Calculated properties

According to SevenNet-l3i5 (machine-learned potential), lithium strontium copper oxide (LiSr₂CuO₄) (P4/mmm, tetragonal) (remark: without LO-TO splitting) has a maximum zone-center phonon frequency (no LO-TO splitting) of 570 cm^-1.
At the r2SCAN level, ordered Cd₀.₆₂₅Hg₀.₃₇₅S (P3m1, trigonal) (ordered P3m1 structure with 38% unlike-atom pairs) shows a median optical transition energy E_med of 5.101 eV and an energy difference ΔE with respect to the P3m1 arrangement having 25% dissimilar-atom pairs of 0.464 meV per atom.
At the r2SCAN level, CoRh₃Cu₄Al₈ intermetallic (Imm2, orthorhombic) (biaxial ε∥ = +1.5%, (001) plane) shows a maximum distance from Cu to its first-shell neighbors of 2.916 Å and a (001) out-of-plane strain of -0.739 %.
At the GLLB-SC level, ordered Zn₀.₅Hg₀.₅S (P2₁/m, monoclinic) (in the CdHgS₂ lattice) shows a calculated band gap of 1.87 eV.
According to HSE06, Fe2S3 (C2/m) (remark: doubtful: the cell isn't fully relaxed) has a magnetic moment per atom of 1.20 μB per atom.
According to HSE06+D3(BJ), 4Hc-TaSe2 (P63mc) (+6.75% shear strain between [11-20] and [0001]) has an electronic DOS in a window of about ±0.4 eV centered on the Fermi energy of 0.512 states/eV per atom.
According to r2SCAN+rVV10, Sn2ZrS3Te3 (P3m1) has an E_f of -0.68 eV atom⁻¹.
According to SCAN, alpha-boron oxide (P3₁21, trigonal) (P31 before optimization) has a relative energy vs. the P3121 polymorph of -0.12 meV per atom.
At the HSE06 level, rubidium lithium lanthanum chloride (RbLi₂LaCl₆) (R3̄, rhombohedral) shows a calculated min. direct gap of 6.862 eV.
According to r2SCAN, ordered In₀.₂Al₀.₈As₀.₈Sb₀.₂ (I4̄m2, tetragonal) has a bulk modulus of 68 GPa.
According to r2SCAN0, copper mercury indium selenide (Cu₂HgIn₂Se₅) (Cm, monoclinic) has a calculated band gap of 1.17 eV.
At the BEEF-vdW level, ordered In₀.₆₂₅Ga₀.₃₇₅Sb (C2/m, monoclinic) shows an electronic DOS in a window of about ±0.4 eV centered on the Fermi energy of 0.594 states/eV per atom.
At the PBEsol level, ZrGe₄SiN₈ (I4̄, tetragonal) shows a frequency of the lowest Γ-point optical mode (negative values denote imaginary frequencies) of 46.35 cm^-1, an average high-frequency dielectric constant of 6.130 and a zero-frequency electronic refractive index (directional average) of 2.476.
According to r2SCAN, C4F6 (R-3m) (remark: doubtful) has an electron effective mass m* of 8.50 m_e.
At the HSE06 level, Mg2ZnHgSe4 (Cm) (+1% uniaxial strain along [100]) shows a calculated min. direct gap of 1.940 eV, a strain energy per atom of 0.539 meV per atom and a σ_uniaxial (tensile > 0) of 0.665 GPa.
At the PBEsol+DMFT level, vanadium indium carbide (V₂InC) (P6₃/mmc, hexagonal) shows a maximum long-time d-shell magnetic moment in the paramagnetic phase of 0.181 Bohr magnetons, a max. instantaneous d moment of 1.815 Bohr magnetons and a m*/m_band of 1.225.